DFT results

Compound, Symmetry, System, Functional, Remark, Result
Ti6Cu4In3Pb3, Amm2, -, hybrid DFT (HSE06), -, density of states N(E) averaged over approximately EF ± 0.4 eV 0.396 states/eV per atom
Pt4Zn3Ga(100) slab, "I4/mmm, no. 139", 4.0 Å slab, HISS, -, E_vac − EF 4.87 eV
Cs2Na4CuAgO4, Cmmm, -, DFT-PBEsol, doubtful: it relaxed to a cell whose proportions differ from the given one's by over 8%, Hill shear modulus 9.06 GPa; modulus of elasticity (Hill average) 25.25 GPa; highest Γ-point phonon frequency of the simulation cell 599.1 cm^-1; median ħω of optical transitions 5.493 eV; energy relative to the composition-weighted average of CsNa2CuO2 and CsNa2AgO2 in their I4/mmm forms 3.064 meV per atom; Poisson's ratio (Hill) 0.393
calcium metavanadate, "C2/m, no. 12", "chromium substitutional on vanadium (Cr_V), x_Cr = 16.7%", hybrid DFT (HSE06), -, calculated energy gap between occupied and unoccupied states 3.289 eV; total magnetization of the cell 1 Bohr magnetons; highest spin moment of any atom 0.855 Bohr magnetons
Y2Ir3Ga, R-3m, "Zn substituting for Ga, 1 in 4", DFT (r2SCAN), -, substitution energy 0.67 eV
NbVCo2, "P4/mmm, no. 123", -, DFT-PBEsol, -, bulk modulus B 228 GPa
β-LiPb, -, "silver substitutional on lead (Ag_Pb), on 1 of 16 sublattice sites", DFT (r2SCAN), -, density of states N(E) averaged over approximately EF ± 0.4 eV 0.327 states/eV per atom
PbCdSn2S4, "Pm, no. 6", "neutral tin vacancy (V_Sn) (3-fold site), 32-atom supercell, elemental reference states", r2SCAN+rVV10, -, ΔEf 0.83 eV
ordered GaP0.75Sb0.25(010) slab, "Cm, no. 8", 4.0 Å slab, hybrid DFT (HSE06), -, electron affinity χ 3.43 eV
CrPO5, "P4/n, no. 85", "freestanding sheet, thickness of 2 layers", DFT (r2SCAN), -, IP 7.71 eV
SrMgPt2Zn, I-4m2, -, r2SCAN+SOC, -, density of states N(E) averaged over approximately EF ± 0.4 eV 0.340 states/eV per atom
Ti2V2Ir, I4/mmm, "(110) surface, 6.4 Å film", DFT-PBEsol, -, density of states N(E) averaged over approximately EF ± 0.2 eV 1.167 states/eV per atom